Computed values

Compound  Space group  Theory  Remark  Result
GeSi2  C2/m  PBEsol  -  shear modulus (Hill average) 58.55 GPa; Young's modulus (Hill average) 143.0 GPa; Poisson's ratio (Hill average) 0.221; Vickers hardness (empirical estimate) 8.840 GPa; longitudinal speed of sound in a polycrystal 6.916 km/s
KSe8  I4/mmm  LDA  -  energy of formation -0.04 eV per atom
orthorhombic Sc4As3Sb  Cmmm, orthorhombic  r2SCAN  without LO-TO splitting  top optical phonon 290 cm⁻¹
rhombohedral GeSi9  R3m, rhombohedral  HSEsol  -  calculated band gap 0.98 eV